Formula & Space group & expt. & Theory & Result \\
\hline
K2Si3O7 & R-3m, No. 166 & - & r²SCAN & optical dielectric constant 2.70; minimum optical vibrational frequency -48 1/cm; highest Γ-point phonon frequency including LO–TO splitting 1150 1/cm \\
zinc-blende copper(I) chloride & F-43m, No. 216 & electronic permittivity 3.61 (γ, 298 K) & r²SCAN & optical dielectric constant 4.50; lowest optical phonon frequency ω_opt(Γ) 156 1/cm; highest Γ-point phonon frequency including LO–TO splitting 194 1/cm; mean polar phonon frequency 156 1/cm \\
BaZrN2 & P4/nmm, No. 129 & - & r²SCAN & optical dielectric constant 6.81 \\
VO2(ClO2) & C2, No. 5 & - & r²SCAN & optical dielectric constant 4.43; lowest optical phonon frequency ω_opt(Γ) 52 1/cm; highest Γ-point phonon frequency including LO–TO splitting 1046 1/cm; total bandwidth of hyperbolic dispersion 728 1/cm; ω_min of the polar optical modes 52 1/cm \\
Pb3CdI8 & R-3m & - & r²SCAN & optical dielectric constant 5.49 \\
silver bromide & P6_3/mmc, No. 194 & AgBr (Fm-3m): electronic permittivity 4.6 & r²SCAN & optical dielectric constant 5.22; minimum optical vibrational frequency -51 1/cm; highest Γ-point phonon frequency including LO–TO splitting 149 1/cm \\
Li4Sr3CaAs4 & P6_3mc, No. 186 & - & r²SCAN & optical dielectric constant 7.69 \\
yttrium oxide & R-3c, No. 167 & Y2O3 (Ia-3): electronic permittivity 3.7 (square of refractive index) & r²SCAN & optical dielectric constant 3.86; lowest optical phonon frequency ω_opt(Γ) 153 1/cm; highest Γ-point phonon frequency including LO–TO splitting 624 1/cm \\
MgZrN2 & R-3m, No. 166 & - & r²SCAN & optical dielectric constant 7.69; lowest optical phonon frequency ω_opt(Γ) 164 1/cm; highest Γ-point phonon frequency including LO–TO splitting 676 1/cm \\
KNaSe3 & Cmc21 & - & r²SCAN & optical dielectric constant 6.55 \\
rhombohedral lead zirconate & R3c, No. 161 & PbZrO3 (Pbam): electronic permittivity 4.8 & r²SCAN & optical dielectric constant 5.50; lowest optical phonon frequency ω_opt(Γ) 52 1/cm; highest Γ-point phonon frequency including LO–TO splitting 786 1/cm \\
K4Ta4Si3O18 & P-43m & - & r²SCAN & optical dielectric constant 3.56; lowest optical phonon frequency ω_opt(Γ) 60 1/cm; highest Γ-point phonon frequency including LO–TO splitting 1138 1/cm; mean polar phonon frequency 220 1/cm \\
BCN & P3m1 & - & r²SCAN & optical dielectric constant 4.96; lowest optical phonon frequency ω_opt(Γ) 438 1/cm; highest Γ-point phonon frequency including LO–TO splitting 1299 1/cm; mean polar phonon frequency 1051 1/cm \\
uranyl metavanadate & C2/m, No. 12 & - & r²SCAN & optical dielectric constant 6.33 \\
BaCdSnAs2 & Cmc21 & - & r²SCAN & optical dielectric constant 11.39 \\
Rb2BiReO6 & R3m, No. 160 & - & r²SCAN & optical dielectric constant 3.05; lowest optical phonon frequency ω_opt(Γ) -70 1/cm; highest Γ-point phonon frequency including LO–TO splitting 915 1/cm \\